Relaxed structures from a DFT study of SiH2I adsorbed on Si-terminated NiSi2(111) precovered with 15.6 Si per nm²

They can include metastable forms and reference structures, such as a clean host or a free molecule. Learned potentials proposed many of the starting structures, and made any amorphous part.

A slab (H2INi36Si91), relaxed in rev-vdW-DF2 with the first 54 atoms held:
130
Lattice="11.5344 0 0 -5.7672 9.9891 0 0 0 30" pbc="T T F"
Si 0 2.22 6
Si 3.845 2.22 6
Si 7.69 2.22 6
Si -1.922 5.55 6
Si 1.922 5.55 6
Si 5.767 5.55 6
Si -3.845 8.879 6
Si 0 8.879 6
Si 3.845 8.879 6
Ni 1.922 1.11 6.785
Ni 5.767 1.11 6.785
Ni 9.612 1.11 6.785
Ni 0 4.44 6.785
Ni 3.845 4.44 6.785
Ni 7.69 4.44 6.785
Ni -1.922 7.769 6.785
Ni 1.922 7.769 6.785
Ni 5.767 7.769 6.785
Si 0 0 7.57
Si 3.845 0 7.57
Si 7.69 0 7.57
Si -1.922 3.33 7.57
Si 1.922 3.33 7.57
Si 5.767 3.33 7.57
Si -3.845 6.659 7.57
Si 0 6.659 7.57
Si 3.845 6.659 7.57
Si 1.922 1.11 9.139
Si 5.767 1.11 9.139
Si 9.612 1.11 9.139
Si 0 4.44 9.139
Si 3.845 4.44 9.139
Si 7.69 4.44 9.139
Si -1.922 7.769 9.139
Si 1.922 7.769 9.139
Si 5.767 7.769 9.139
Ni 0 0 9.924
Ni 3.845 0 9.924
Ni 7.69 0 9.924
Ni -1.922 3.33 9.924
Ni 1.922 3.33 9.924
Ni 5.767 3.33 9.924
Ni -3.845 6.659 9.924
Ni 0 6.659 9.924
Ni 3.845 6.659 9.924
Si 0 2.22 10.709
Si 3.845 2.22 10.709
Si 7.69 2.22 10.709
Si -1.922 5.55 10.709
Si 1.922 5.55 10.709
Si 5.767 5.55 10.709
Si -3.845 8.879 10.709
Si 0 8.879 10.709
Si 3.845 8.879 10.709
Si -1.908 3.31 12.278
Si 1.955 3.311 12.281
Si 5.792 3.316 12.286
Si -3.833 6.653 12.26
Si 0.025 6.657 12.278
Si 3.885 6.653 12.261
Si -5.742 9.958 12.262
Si -1.898 9.975 12.287
Si 1.948 9.973 12.287
Ni -1.927 5.553 13.05
Ni 0.022 2.168 13.057
Ni 3.864 2.209 13.098
Ni 7.719 2.204 13.095
Ni 1.98 5.557 13.055
Ni 5.791 5.551 13.059
Ni -3.833 8.858 13.061
Ni 0.028 8.86 13.096
Ni 3.884 8.855 13.061
Si 0.024 4.428 13.65
Si 1.953 1.07 13.871
Si 5.792 1.095 13.895
Si 9.633 1.067 13.872
Si 3.895 4.434 13.871
Si 7.693 4.433 13.861
Si -1.914 7.77 13.866
Si 1.97 7.771 13.877
Si 5.796 7.753 13.902
Si 0.042 2.147 15.401
Si -1.918 5.55 15.393
Si 5.807 5.544 15.415
Si 2.008 5.553 15.401
Si -3.82 8.846 15.419
Si 3.904 8.843 15.419
Si 3.877 2.201 15.462
Si 7.74 2.199 15.456
Si 0.044 8.845 15.46
Ni 0.053 4.415 15.873
Ni 9.656 1.045 16.249
Ni 1.966 1.054 16.246
Ni 3.915 4.43 16.248
Ni 7.703 4.43 16.231
Ni -1.902 7.762 16.239
Ni 5.813 1.085 16.264
Ni 5.815 7.741 16.296
Ni 1.998 7.76 16.256
Si -1.784 3.358 16.732
Si 1.874 3.358 16.772
Si 0.046 6.524 16.764
Si 5.811 3.301 17.016
Si -3.792 6.628 17.025
Si 3.887 6.63 17.033
Si -5.722 9.967 17.031
Si -1.875 9.967 17.013
Si 1.962 9.966 17.022
Si 1.93 1 18.695
Si 9.615 0.991 18.702
Si 5.773 1.099 18.685
Si 3.945 4.479 18.697
Si 7.599 4.474 18.689
Si -2.005 7.809 18.691
Si 2.027 7.808 18.707
Si 5.777 7.756 18.708
Si -1.878 3.337 19.051
Si 1.903 3.338 19.114
Si 0.013 6.607 19.1
Si 5.777 3.307 19.705
Si 3.896 6.662 19.718
Si 7.67 6.657 19.697
Si 5.778 9.936 19.706
Si -1.909 9.976 19.698
Si 1.926 9.976 19.721
Si -0.003 4.424 19.993
Si -0.313 4.258 22.318
I 9.195 2.837 22.587
H 0.811 3.578 23.026
H -0.601 5.571 22.966

A slab (H2INi36Si91), relaxed in rev-vdW-DF2 with the first 54 atoms held:
130
Lattice="11.5344 0 0 -5.7672 9.9891 0 0 0 30" pbc="T T F"
Si 0 2.22 6
Si 3.845 2.22 6
Si 7.69 2.22 6
Si -1.922 5.55 6
Si 1.922 5.55 6
Si 5.767 5.55 6
Si -3.845 8.879 6
Si 0 8.879 6
Si 3.845 8.879 6
Ni 1.922 1.11 6.785
Ni 5.767 1.11 6.785
Ni 9.612 1.11 6.785
Ni 0 4.44 6.785
Ni 3.845 4.44 6.785
Ni 7.69 4.44 6.785
Ni -1.922 7.769 6.785
Ni 1.922 7.769 6.785
Ni 5.767 7.769 6.785
Si 0 0 7.57
Si 3.845 0 7.57
Si 7.69 0 7.57
Si -1.922 3.33 7.57
Si 1.922 3.33 7.57
Si 5.767 3.33 7.57
Si -3.845 6.659 7.57
Si 0 6.659 7.57
Si 3.845 6.659 7.57
Si 1.922 1.11 9.139
Si 5.767 1.11 9.139
Si 9.612 1.11 9.139
Si 0 4.44 9.139
Si 3.845 4.44 9.139
Si 7.69 4.44 9.139
Si -1.922 7.769 9.139
Si 1.922 7.769 9.139
Si 5.767 7.769 9.139
Ni 0 0 9.924
Ni 3.845 0 9.924
Ni 7.69 0 9.924
Ni -1.922 3.33 9.924
Ni 1.922 3.33 9.924
Ni 5.767 3.33 9.924
Ni -3.845 6.659 9.924
Ni 0 6.659 9.924
Ni 3.845 6.659 9.924
Si 0 2.22 10.709
Si 3.845 2.22 10.709
Si 7.69 2.22 10.709
Si -1.922 5.55 10.709
Si 1.922 5.55 10.709
Si 5.767 5.55 10.709
Si -3.845 8.879 10.709
Si 0 8.879 10.709
Si 3.845 8.879 10.709
Si -1.897 3.299 12.26
Si 1.947 3.316 12.286
Si 5.794 3.316 12.287
Si -3.829 6.639 12.278
Si 0.033 6.64 12.281
Si 3.87 6.645 12.287
Si -5.755 9.982 12.26
Si -1.898 9.986 12.278
Si 1.962 9.983 12.262
Ni -3.85 8.882 13.05
Ni 0.011 2.199 13.059
Ni 3.873 2.203 13.095
Ni 7.73 2.198 13.061
Ni -1.9 5.496 13.055
Ni 1.942 5.538 13.098
Ni 5.798 5.535 13.096
Ni 0.055 8.886 13.057
Ni 3.869 8.88 13.061
Si -1.9 7.754 13.65
Si 1.93 1.111 13.86
Si 5.816 1.114 13.872
Si 9.641 1.094 13.902
Si 0.03 4.4 13.871
Si 3.871 4.426 13.896
Si 7.712 4.398 13.877
Si 1.972 7.763 13.871
Si 5.771 7.762 13.866
Si 0.024 2.188 15.415
Si 7.751 2.188 15.419
Si -1.882 5.474 15.401
Si -3.842 8.875 15.393
Si 0.085 8.879 15.401
Si 3.887 8.874 15.419
Si 3.888 2.186 15.456
Si 1.955 5.531 15.462
Si 5.819 5.529 15.461
Ni -1.874 7.736 15.872
Ni 1.938 1.103 16.231
Ni 5.846 1.104 16.249
Ni 0.044 4.383 16.248
Ni 1.993 7.76 16.246
Ni 5.784 7.755 16.239
Ni 9.661 1.083 16.297
Ni 3.889 4.412 16.264
Ni 7.735 4.38 16.257
Si -1.877 9.855 16.73
Si -3.704 6.688 16.765
Si -0.048 6.687 16.771
Si -1.875 3.308 17.034
Si 1.969 3.306 17.016
Si 5.807 3.307 17.023
Si 3.888 6.629 17.014
Si -5.714 9.959 17.025
Si 1.965 9.961 17.032
Si 9.629 1.109 18.708
Si 1.849 1.171 18.688
Si 5.873 1.167 18.702
Si 0.017 4.335 18.697
Si 7.709 4.331 18.708
Si 3.858 4.441 18.685
Si 2.023 7.818 18.695
Si 5.691 7.821 18.691
Si -1.906 9.947 19.049
Si -3.793 6.676 19.1
Si -0.016 6.673 19.114
Si -0.007 0.019 19.695
Si 7.742 0.018 19.707
Si 1.947 3.332 19.705
Si 5.78 3.333 19.722
Si 9.636 3.285 19.718
Si 3.864 6.655 19.699
Si -1.909 7.78 19.994
Si -1.917 8.137 22.32
I 3.993 0.622 22.573
H -0.742 7.545 23.023
H -3.179 7.695 22.98
